Calculated properties

With r²SCAN, we obtain for Y3Ru3Al (Cmcm) an interband ε2 at 0.5 eV of 48, an interband ε2 at 0.75 eV of 40, an interband ε2 at 1 eV of 43, an interband ε2 at 1.25 eV of 40, an interband ε2 at 1.5 eV of 32 and an interband ε2 at 2 eV of 22.
With r²SCAN, we obtain for La2CuAuAl6 (P4mm) an interband ε2 at 3 eV of 16 and an interband ε2 at 5 eV of 8.3.
With r2SCAN+rVV10, we obtain for HfNbSe4 (C2/m) an interband ε2 at 0.5 eV of 3.5, an interband ε2 at 0.75 eV of 6.0, an interband ε2 at 1 eV of 7.2, an interband ε2 at 1.25 eV of 10, an interband ε2 at 1.5 eV of 11 and an interband ε2 at 2 eV of 7.4.
Calculations on Sr2Ag3AuZn4 (P-4m2) with r²SCAN yield an interband ε2 at 3 eV of 4.1 and an interband ε2 at 5 eV of 3.9.